Calculated properties

Experiment gives GaSe (phase not stated) an electron affinity of 3.35 eV. With r2SCAN+D3(BJ), we obtain for an atomically thin sheet of 4H-GaSe (1 layer) a conduction band minimum below the vacuum level of 3.49 eV.
With r²SCAN, we obtain for ScBiO4 (Cmmm) a lattice parameter along the a axis of 6.735 angstrom, a lattice parameter b of 6.992 angstrom and a c lattice constant of 3.282 angstrom.
Calculations on a thin (010)-oriented layer of OsTe2 (about 13 Å thick, with Se for the outermost Te) with r²SCAN yield a calculated band gap of 0.39 eV.
With HSE06, we obtain for the (001) surface plane of UPb2TeO8 (P2_1/c) (4.0 Å film) a calculated band gap of 3.78 eV.
Calculations on the (100) surface plane of NbNi2Si2 (I4/mmm) (5.4 Å film) with PBEsol yield a work function φ of 4.83 eV.
With PBEsol, we obtain for CuAgHPS4 (P1) a calculated band gap of 1.64 eV.
Calculations on the (010) surface plane of Pb4SnSe2Te3 (C2/m) (4.4 Å film) with PBEsol yield a surface energy of 0.25 J/m².
Calculations on Ni substituting for Pt (site 2 of 2) in VWPt6 (P-6m2) (1 in 18) with r²SCAN yield a DOS within ~0.4 eV of EF of 0.773 states/eV per atom.
With HSE06, we obtain for BaPtO3 (C2/m) a me* of 0.99 m0.
With MACE-MPA-0 (machine-learned potential), we obtain for Y2ScN3 (Immm) (remark: without LO-TO splitting) a top zone-centre optical mode of 516 1/cm.
With TM, we obtain for neutral scandium on the nickel site in Sc2NiZn3 (R-3m) (24-atom cell) a DOS within ~0.4 eV of EF of 0.791 states/eV per atom.
With mBEEF, we obtain for the neutral gallium vacancy (site 1 of 2) in MnGa2O4 (I-4) (35-atom cell) a net μ_spin per cell of 22 Bohr magnetons and a largest on-site spin moment of 4.516 Bohr magnetons.
Calculations on the (001) surface plane of TiVSn (I4/mmm) (7.1 Å film) with HSE06 yield a DOS within ~0.2 eV of EF of 0.502 states/eV per atom.
Calculations on an aluminum substitutional on tin (site 2 of 3) in La2PdCu3Sn4 (C222) (1 in 12) with HSE06 (remark: doubtful: it includes the strain energy of another functional's geometry) yield a substitutional energy of -0.01 eV.
Calculations on the (100) surface plane of YNi2Al2 (I4/mmm) (4.0 Å film) with LDA yield a DOS within ~0.2 eV of EF of 0.694 states/eV per atom.
Calculations on a neutral I interstitial in Cs3MnI5 (I4/mcm) (36-atom cell) with r²SCAN yield a largest displacement magnitude among host-lattice atoms of 1.700 angstrom.